Simulation summary

BaAl2ZrO6 (P21/c) | r2SCAN meta-GGA | cell volume per atom 14 Å^3/atom